With rev-vdW-DF2, we obtain for a single-atom Ti adsorbate on the S face of unsupported Janus 2H MoSSe monolayer a thermodynamically stable charge state with the Fermi level at mid-gap of 0.00 e. With r2SCAN+rVV10, we obtain for germanium atom replacing tin in a free-standing 1T-SnSe2 monolayer (remark: a further charge may be stable) a thermodynamically stable charge state with the Fermi level at mid-gap of 0.00 e.